Calculated properties

formula & symmetry & theory & average DOS within approximately ±0.2 eV of the Fermi level [states/eV per atom] \\
\hline
GaMgLa & P6_3/mmc & OFR2 & 0.651 \\